r²SCAN run on cubic TaC [Fm-3m, cubic], Ar bound to the C vacancy, Ar next to 6 Ta and 12 C finished: vibrational energy ħω of Ar in the fixed host (lowest of three modes) = 30 meV, vibrational energy ħω of Ar in the fixed host (middle of three modes) = 30 meV, vibrational energy ħω of Ar in the fixed host (highest of three modes) = 30 meV